Calculated properties

We ran DFT-r2SCAN on the 12 O atoms (those within 4 Å of the defect) at an O vacancy holding one H (charge +1; as H on metal; the missing O was bonded to 2 In and 2 Zn; nearest metals Zn at 2.0 Å, In at 2.3 Å, In at 2.3 Å, Zn at 3.0 Å and Zn at 3.1 Å) in amorphous indium gallium zinc oxide with an atomic ratio of In:Ga:Zn = 2:1:3 (remark: not checked against measurements; a learned potential made the glass; without the cell's charged background, about 0.2 eV higher per unit of positive charge) and found that its average initial-state O 1s core-level binding energy shift relative to the same atoms in the defect-free structure is 0.15 eV.
When the 18 O atoms (those within 4 Å of the defect) at an O vacancy holding two H (charge 0; as two H on metals; the missing O was bonded to 1 In, 1 Ga and 1 Zn; nearest metals Ga at 1.7 Å, Zn at 2.0 Å, In at 2.6 Å, Zn at 3.0 Å and In at 3.6 Å) in low-density a-InGaZnO4 (ρ = 5.24 g/cm³) is calculated with DFT-r2SCAN (remark: not checked against measurements; a learned potential made the glass; includes a lasting rearrangement of the glass), the average initial-state O 1s core-level binding energy shift relative to the same atoms in the defect-free structure is 0.17 eV.